Compound; Space group; System; Theory; Remark; Result
intermetallic CoPdPt; P3m1; in the CoPdNi lattice; r2SCAN meta-GGA; -; "DOS near E_F (about ±0.2 eV) 0.825 states/eV per atom; Fermi velocity averaged over the Fermi surface 4.660 10⁵ m/s; DOS spin polarization near E_F -65.46 %; maximum atom-resolved spin moment 2.094 Bohr magnetons"
C3Si5; Cm; -; SCAN; -; DOS near E_F (about ±0.2 eV) 0.100 states/eV per atom
intermetallic Sc2V2PtCu; P4/mmm; -; WC; -; DOS near E_F (about ±0.2 eV) 0.935 states/eV per atom
LaTi3Si4 (lanthanum titanium silicide); Pm; -3.6% biaxial strain in (010), no Poisson relaxation; r2SCAN meta-GGA; -; "DOS near E_F (about ±0.2 eV) 0.536 states/eV per atom; total energy per atom referenced to zero strain 37.97 meV per atom; mean in-plane stress σ_∥ (positive = tensile) -10.09 GPa"
VMnN; I-4m2; -; GGA-PBE; doubtful; "DOS near E_F (about ±0.2 eV) 0.657 states/eV per atom; DOS spin polarization near E_F 2.84 %; maximum atom-resolved spin moment 2.164 Bohr magnetons"
CHfN4Zr4; R-3m; uniaxially strained by +1.5% along [0001]; GGA-PBE; -; DOS near E_F (about ±0.2 eV) 0.296 states/eV per atom
AsB4N3; Pmm2; in the B4N3P lattice; PBE+D4; -; DOS near E_F (about ±0.2 eV) 0.052 states/eV per atom
ClNNa2; P-6m2; -; r2SCAN meta-GGA; -; DOS near E_F (about ±0.2 eV) 0.293 states/eV per atom
B82 InNi2; -; -; GGA-PBEsol; doubtful; DOS near E_F (about ±0.2 eV) 0.657 states/eV per atom
Hf2SnTe6 (hafnium tin telluride); P-3m1; -; GGA-PBE; -; DOS near E_F (about ±0.2 eV) 0.297 states/eV per atom
CoPt2NiGe4 (cobalt platinum nickel germanide); Pm; uniaxially strained by +1.6% along [100]; GGA-PBEsol; -; "DOS near E_F (about ±0.2 eV) 0.347 states/eV per atom; total energy per atom referenced to zero strain 1.463 meV per atom; axial stress under uniaxial loading (tensile positive) 1.980 GPa"
Ag3Bi2Sb3; Pm; pressure: 1.5 GPa; revTPSS; -; DOS near E_F (about ±0.2 eV) 0.401 states/eV per atom
intermetallic RhCo; R-3m; -; r2SCAN meta-GGA; -; "DOS near E_F (about ±0.2 eV) 1.025 states/eV per atom; Fermi velocity averaged over the Fermi surface 4.203 10⁵ m/s; DOS spin polarization near E_F -62.92 %; maximum atom-resolved spin moment 2.112 Bohr magnetons"
GePdPtSi; P4mm; -; AM05; -; "DOS near E_F (about ±0.2 eV) 0.182 states/eV per atom; Fermi velocity averaged over the Fermi surface 8.055 10⁵ m/s"
HfTiCu2Ge2 (hafnium titanium copper germanide); I4mm; +3.6% (110) biaxial strain; GGA-PBEsol; -; "DOS near E_F (about ±0.2 eV) 0.340 states/eV per atom; mean in-plane stress σ_∥ (positive = tensile) 10.87 GPa"
B2 IrAl; Pm-3m; -; vdW-DF-C09; doubtful; DOS near E_F (about ±0.2 eV) 0.283 states/eV per atom
CSZr2 MAX phase; -; +1.2% (11-20) biaxial strain; PW91; -; DOS near E_F (about ±0.2 eV) 0.207 states/eV per atom
CNiSi; F-43m; -; TPSS; -; "DOS near E_F (about ±0.2 eV) 0.290 states/eV per atom; Fermi velocity averaged over the Fermi surface 4.962 10⁵ m/s"
delta-NNb; -; -; SCAN; -; DOS near E_F (about ±0.2 eV) 0.453 states/eV per atom
intermetallic MgZrRuAl; F-43m; -; GGA-PBE; -; "DOS near E_F (about ±0.2 eV) 0.738 states/eV per atom; Fermi velocity averaged over the Fermi surface 3.404 10⁵ m/s"
GeNi2Pt2Si3; Pm; -; DFT-LDA; -; DOS near E_F (about ±0.2 eV) 0.275 states/eV per atom
intermetallic CoPtNi6; Pmm2; -; r2SCAN meta-GGA; -; "DOS near E_F (about ±0.2 eV) 1.284 states/eV per atom; DOS spin polarization near E_F -78.05 %; maximum atom-resolved spin moment 2.113 Bohr magnetons"
intermetallic AuNiBi2; P-3m1; -; RPBE; -; "DOS near E_F (about ±0.2 eV) 0.476 states/eV per atom; Fermi velocity averaged over the Fermi surface 6.111 10⁵ m/s"
Sn2Pb3Ge5 (tin lead germanide); I-4m2; -; SCAN; -; DOS near E_F (about ±0.2 eV) 0.132 states/eV per atom
intermetallic NaPb; P4/mmm; -; rSCAN; -; DOS near E_F (about ±0.2 eV) 0.426 states/eV per atom
ZrPtSe4 (zirconium platinum selenide); P-3m1; -; GFN1-xTB (tight binding); doubtful: it relaxed to a cell whose proportions differ from the given one's by over 8%; "DOS near E_F (about ±0.2 eV) 0.369 states/eV per atom; elastic constant C11 107.5 GPa; elastic constant C12 46.65 GPa; elastic constant C13 40.82 GPa; elastic constant C33 72.98 GPa; elastic constant C44 -13.05 GPa"
C2SiW; P63mc; -; LAK; -; DOS near E_F (about ±0.2 eV) 0.427 states/eV per atom
GaInAsN; Pmm2; -; GGA-PBEsol; -; "DOS near E_F (about ±0.2 eV) 0.242 states/eV per atom; Fermi velocity averaged over the Fermi surface 5.523 10⁵ m/s"
Hf3Ge2 (hafnium germanide); P4/mbm; -1% (110) biaxial strain; GGA-PBE; -; DOS near E_F (about ±0.2 eV) 0.686 states/eV per atom
Fe6GeSi; P4/mmm; +1% (001) biaxial strain; r2SCAN meta-GGA; -; "DOS near E_F (about ±0.2 eV) 0.447 states/eV per atom; DOS spin polarization near E_F 1.63 %; maximum atom-resolved spin moment 2.684 Bohr magnetons"
RhO2 (rhodium oxide); I41/amd; -; GGA-PBEsol; -; "DOS near E_F (about ±0.2 eV) 0.742 states/eV per atom; energy difference ΔE vs. the rutile-type polymorph 221.4 meV per atom"
Ba2ZrRuO6 (barium zirconium ruthenium oxide); Fm-3m; -2% (001) biaxial strain; GGA-PBEsol; -; "DOS near E_F (about ±0.2 eV) 0.264 states/eV per atom; DOS spin polarization near E_F -89.73 %; maximum atom-resolved spin moment 1.053 Bohr magnetons"